DFT results

With DFT (LDA), we obtain for a (110)-oriented surface of Ba₂Ir₃O₈ (C2/m) (11.1 Å film) a work function φ of 3.49 eV. With DFT (PBEsol), we obtain for a slab cut parallel to the (101) plane of Zr₄GaSi (about 8 Å thick (on the ordered crystal's own axes), with Sn for the outermost Ga) a work function φ of 3.58 eV. With DFT (PBEsol), we obtain for the (11-20) surface of Y5CN4 (R-3m) (6.9 Å film) a work function φ of 2.76 eV. Calculations on a (001)-oriented surface of TiMoSi (Pnma) (12.0 Å film) with hybrid DFT (HSE06) yield a work function φ of 4.44 eV. With DFT (r2SCAN), we obtain for a (001)-oriented surface of Ag₄Cu (C2/c) (9.2 Å film) a work function φ of 4.48 eV. With DFT (PBEsol), we obtain for a (112̄0)-oriented surface of RuCu₂Al₆ (P3̄m1) (8.1 Å film) a work function φ of 4.53 eV. Calculations on a (111)-oriented surface of Sc₂Ir₆B (Fm3̄m) (4.6 Å film) with DFT (r2SCAN) yield a work function φ of 4.87 eV. Calculations on the (10-10) surface of Y2SnC (P63/mmc) (15.5 Å film) with vdW-DF3-opt1 yield a work function φ of 3.25 eV. Calculations on a (112̄0)-oriented surface of CoAl₃ (P3̄m1) (8.4 Å film) with BLYP yield a work function φ of 3.41 eV. Calculations on the (110) surface of MgTiTa (P4/nmm) (9.2 Å film) with DFT (r2SCAN) yield a work function φ of 4.17 eV. With vdW-DF3-opt2, we obtain for a (101)-oriented surface of BaCaGa (P4/nmm) (8.6 Å film) a work function φ of 2.62 eV. With DFT (r2SCAN), we obtain for a (112̄0)-oriented surface of BaMgAgGa (R3m) (9.4 Å film) a work function φ of 3.25 eV. Calculations on a (010)-oriented surface of TiMo₃ (Immm) (6.6 Å film) with hybrid DFT (HSE06) yield a work function φ of 4.76 eV. With DFT (PBEsol), we obtain for a (101̄1)-oriented surface of RhPt (R3̄m) (4.7 Å film) a work function φ of 5.54 eV. Calculations on the (001) surface of ZrCoSi (Pnma) (17.6 Å film) with SG4 yield a work function φ of 3.31 eV. With r2SCAN+rVV10, we obtain for the (001) surface of CoPt2 (I41/amd) (5.7 Å film) a work function φ of 5.22 eV.